DFT results

La2Pt4InSi3 in P-4m2, neutral Pt vacancy (site 2 of 3), 30-atom cell by DFT-r2SCAN => average outward relaxation of the first-neighbor shell around the defect 0.074 Å, largest displacement of a host atom 0.249 Å
InAg₅F₈ in I4̄, #82, neutral missing Ag atom (4-fold site), 28-atom host supercell by DFT-r2SCAN => average outward relaxation of the first-neighbor shell around the defect 0.013 Å, largest displacement of a host atom 0.375 Å
Cr₆MgP₄ in P6̄m2, #187, neutral Cr on the P site (9-fold site), 33-atom host supercell by DFT-PBEsol => average outward relaxation of the first-neighbor shell around the defect 0.008 Å, largest displacement of a host atom 0.019 Å
Cr₃Cu₂AsS₈ in R3̄m, #166, neutral missing S atom (next to 3 Cr and 1 Cu), 28-atom host supercell by DFT-PBEsol => average outward relaxation of the first-neighbor shell around the defect 0.250 Å, largest displacement of a host atom 0.448 Å
ordered Sn₀.₂₅Ge₀.₆₈₇₅Si₀.₀₆₂₅ in P3m1, #156, neutral Ge on the Sn site (site 1 of 4), 48-atom host supercell by DFT-r2SCAN => average outward relaxation of the first-neighbor shell around the defect -0.136 Å, largest displacement of a host atom 0.143 Å
CrTi₂Zr₂N₅ in R3m, #160, neutral missing Zr atom (site 1 of 2), 40-atom host supercell by DFT-r2SCAN => average outward relaxation of the first-neighbor shell around the defect 0.059 Å, largest displacement of a host atom 0.094 Å
Zn₅Pd₆Hf in Cmmm, #65, neutral Zn on the Pd site (next to 2 Hf, 4 Pd and 6 Zn), 36-atom host supercell by DFT-r2SCAN => average outward relaxation of the first-neighbor shell around the defect -0.004 Å, largest displacement of a host atom 0.057 Å
ZrPd2P2 in P-3m1, neutral P-on-Pd antisite, 30-atom cell by DFT-r2SCAN => average outward relaxation of the first-neighbor shell around the defect -0.118 Å, largest displacement of a host atom 0.151 Å
HgZnSeTe in R3m, neutral Zn-on-Hg antisite (next to 3 Se and 1 Te), 32-atom cell by DFT-r2SCAN => average outward relaxation of the first-neighbor shell around the defect -0.157 Å, largest displacement of a host atom 0.184 Å
Sn2GeSi in Cm, neutral Sn vacancy (next to 3 Ge and 1 Sn), 24-atom cell by DFT-r2SCAN => average outward relaxation of the first-neighbor shell around the defect -0.140 Å, largest displacement of a host atom 0.499 Å
BaCo2P2O8 in R-3, neutral P-on-Co antisite, 52-atom cell by DFT-r2SCAN => average outward relaxation of the first-neighbor shell around the defect 0.102 Å, largest displacement of a host atom 0.354 Å
HfIrGe in Pnma, neutral Hf vacancy, 24-atom cell by DFT-r2SCAN => average outward relaxation of the first-neighbor shell around the defect -0.051 Å, largest displacement of a host atom 0.294 Å
Pb₂FeLiO₆ in R3, #146, neutral Pb on the Fe site, 40-atom host supercell by DFT-r2SCAN => average outward relaxation of the first-neighbor shell around the defect 0.253 Å, largest displacement of a host atom 0.328 Å
GaPd₃Pt₁₂ in P4/mmm, #123, neutral Pd on the Pt site (site 4 of 5), 32-atom host supercell by DFT-r2SCAN => average outward relaxation of the first-neighbor shell around the defect -0.001 Å, largest displacement of a host atom 0.016 Å
Hf2MnNi9 in P4/mmm, neutral Ni vacancy (site 4 of 4), 48-atom cell by DFT-PBEsol => average outward relaxation of the first-neighbor shell around the defect -0.018 Å, largest displacement of a host atom 0.117 Å
AlSc₅Mg₄ in P4/mmm, #123, neutral Al on the Mg site (8-fold site), 40-atom host supercell by DFT-r2SCAN => average outward relaxation of the first-neighbor shell around the defect -0.094 Å, largest displacement of a host atom 0.096 Å
AlIn₆Sb₇ in Imm2, #44, neutral missing In atom (site 2 of 3), 28-atom host supercell by DFT-r2SCAN => average outward relaxation of the first-neighbor shell around the defect -0.366 Å, largest displacement of a host atom 0.514 Å
Mo₈P₅ in Pm, #6, neutral missing P atom (site 3 of 5), 26-atom host supercell by DFT-r2SCAN => average outward relaxation of the first-neighbor shell around the defect -0.013 Å, largest displacement of a host atom 0.134 Å
MnYSi in Pnma, #62, neutral Si on the Mn site, 24-atom host supercell by DFT-r2SCAN => average outward relaxation of the first-neighbor shell around the defect 0.109 Å, largest displacement of a host atom 0.321 Å
Al₂InMgSr in Imm2, #44, neutral Al on the Mg site, 25-atom host supercell by DFT-r2SCAN => average outward relaxation of the first-neighbor shell around the defect -0.020 Å, largest displacement of a host atom 0.073 Å
Sn₃In₁₂Mg in P4/mmm, #123, neutral Mg on the In site (site 4 of 5), 32-atom host supercell by DFT-r2SCAN => average outward relaxation of the first-neighbor shell around the defect -0.048 Å, largest displacement of a host atom 0.234 Å
ordered Hf₀.₅Ti₀.₅TaO₄ in Cm, #8, neutral missing O atom (site 7 of 8), 36-atom host supercell by DFT-r2SCAN => average outward relaxation of the first-neighbor shell around the defect 0.032 Å, largest displacement of a host atom 0.116 Å
Ti₂Hf₂C₃N in R3̄m, #166, neutral missing Hf atom, 32-atom host supercell by DFT-r2SCAN => average outward relaxation of the first-neighbor shell around the defect 0.075 Å, largest displacement of a host atom 0.085 Å
Sn₃Ga₃Nb₁₀ in P1, #1, neutral missing Nb atom (next to 1 Ga, 2 Nb and 3 Sn), 32-atom host supercell by DFT-r2SCAN => average outward relaxation of the first-neighbor shell around the defect -0.128 Å, largest displacement of a host atom 0.160 Å
Fe₂Mg in Fd3̄m, #227, neutral missing Fe atom, 24-atom host supercell by DFT-r2SCAN => average outward relaxation of the first-neighbor shell around the defect -0.019 Å, largest displacement of a host atom 0.049 Å
ordered Ge₀.₅Si₃.₅C in R3m, #160, neutral missing C atom (next to 3 Ge and 1 Si), 30-atom host supercell by DFT-r2SCAN => average outward relaxation of the first-neighbor shell around the defect -0.184 Å, largest displacement of a host atom 0.971 Å
Sc₄AsSb₂Bi in P2/m, #10, neutral Bi on the As site, 32-atom host supercell by DFT-r2SCAN => average outward relaxation of the first-neighbor shell around the defect 0.147 Å, largest displacement of a host atom 0.154 Å
PtHfS₄ in P3̄m1, #164, neutral missing Pt atom, 24-atom host supercell by r2SCAN+D3(BJ) => average outward relaxation of the first-neighbor shell around the defect -0.155 Å, largest displacement of a host atom 0.844 Å
ordered AgGaS₀.₅Te₁.₅ in C2, #5, neutral S on the Te site (site 1 of 2), 32-atom host supercell by DFT-r2SCAN => average outward relaxation of the first-neighbor shell around the defect -0.228 Å, largest displacement of a host atom 0.293 Å
Ga₆CoCa in P4/mmm, #123, neutral missing Ca atom, 32-atom host supercell by DFT-r2SCAN => average outward relaxation of the first-neighbor shell around the defect -0.037 Å, largest displacement of a host atom 0.170 Å
Ni₃Pd₄Fe in C2/m, #12, neutral Fe on the Ni site (next to 4 Ni and 8 Pd), 32-atom host supercell by DFT-PBEsol => average outward relaxation of the first-neighbor shell around the defect 0.000 Å, largest displacement of a host atom 0.035 Å
Bi₂SnBa₂ in P4/mbm, #127, neutral missing Sn atom, 30-atom host supercell by DFT-r2SCAN => average outward relaxation of the first-neighbor shell around the defect -0.076 Å, largest displacement of a host atom 0.142 Å